{"formula": "Lu3TlC", "sg": "#221", "case": "strontium incorporated on the lutetium sublattice, 1 in 24", "xc": "PBEsol", "near-Fermi-level density of states (DOS, window half-width ≈ 0.4 eV) [states/eV per atom]": 0.461}
{"formula": "MnPdNi2", "sg": "P4/mmm", "case": "neutral C interstitial, 32-atom cell, from the pure elements", "xc": "PBEsol", "formation energy E_f [eV]": 0.13}
{"formula": "Rh2Pd", "sg": "#164", "case": "gold incorporated on the palladium sublattice, 1 in 9", "xc": "PBEsol", "substitution energy [eV]": 0.21}
{"formula": "Sr2Ag3Zn", "sg": "Fmmm", "case": "Hf substituting for Sr (next to 8 Ag and 4 Zn), 1 in 12", "xc": "PBEsol", "substitution energy [eV]": 1.70}
{"formula": "Ag4Zn", "sg": "#12", "case": "gold incorporated on the silver sublattice (next to 8 Ag and 4 Zn), 1 in 28", "xc": "PBEsol", "substitution energy [eV]": -0.28}
{"formula": "Ti2VO5", "sg": "#15", "case": "neutral missing oxygen atom (next to 2 Ti and 1 V), 32-atom cell", "xc": "PBEsol", "remark": "doubtful: it relaxed to a cell whose proportions differ from the given one's by over 8%", "computed electronic gap between occupied and empty levels [eV]": 0.000}
{"formula": "Sc2Se3", "sg": "Fddd", "case": "Si substituting for Se (site 1 of 2), 1 in 24", "xc": "r²SCAN", "lattice parameter a [Å]": 7.734, "b [Å]": 10.93, "c [Å]": 23.08, "average distance from the dopant site to its 4 nearest neighbors [Å]": 2.798, "per-atom volume change ΔV/V_0 [%]": 0.158}
{"formula": "TiPd4Au3", "sg": "#139", "case": "neutral interstitial hydrogen atom, 32-atom cell, from the pure elements", "xc": "PET-OMat-S (machine-learned potential)", "formation energy E_f [eV]": 0.39}
{"formula": "Zr2Ge(100) slab", "sg": "#139", "case": "5.8 Å film", "xc": "optPBE-vdW", "remark": "doubtful: it includes the strain energy of another functional's geometry", "γ_surf [J m-2]": 1.83}
{"formula": "HfZrIr4Zn2", "sg": "#123", "case": "titanium incorporated on the zirconium sublattice, 1 in 4", "xc": "r2SCAN+SOC", "remark": "doubtful: it includes the strain energy of another functional's geometry", "substitution energy [eV]": -0.16}
{"formula": "Ti4Cu3O12", "sg": "#204", "case": "hafnium incorporated on the titanium sublattice, 1 in 8", "xc": "r²SCAN", "near-Fermi-level density of states (DOS, window half-width ≈ 0.4 eV) [states/eV per atom]": 0.303}
{"formula": "Zr5AgIn3", "sg": "#193", "case": "neutral missing zirconium atom (14-fold site), 36-atom cell", "xc": "PBEsol", "near-Fermi-level density of states (DOS, window half-width ≈ 0.4 eV) [states/eV per atom]": 0.873}
{"formula": "ZrTiMoPd", "sg": "F-43m", "xc": "EAM (force field)", "softest optical mode frequency at q = 0 (negative if unstable) [cm^-1]": 157.5}
{"formula": "CaBi2S4", "case": "neutral missing bismuth atom in a sheet, 28-atom cell, from the pure elements", "xc": "r²SCAN", "remark": "doubtful: a reported test of magnetic order or of stability may not show what is said of it", "formation energy E_f [eV]": 2.79}
{"formula": "Cu2HgGeS2Se2", "sg": "Fmm2", "xc": "r2SCAN+D3(BJ)-ATM", "cell volume per atom [A^3/atom]": 21.2}
{"formula": "Th3N4", "sg": "R-3m", "case": "neutral Th vacancy (4-fold site), 28-atom cell, N-rich", "xc": "PBEsol", "formation energy E_f [eV]": 6.92}